{"formula": "Sr3La3CoPd5As6", "sg": "No. 157", "xc": "r²SCAN", "ΔH_f [eV atom⁻¹]": -1.20}
{"formula": "Mg5Se3S2", "sg": "No. 5", "xc": "r2SCAN+rVV10", "ΔH_f [eV atom⁻¹]": -1.52}
{"formula": "WFe", "sg": "No. 65", "xc": "r²SCAN", "ΔH_f [eV atom⁻¹]": 0.20}
{"formula": "Hf2B", "sg": "No. 164", "xc": "r²SCAN", "ΔH_f [eV atom⁻¹]": -0.32}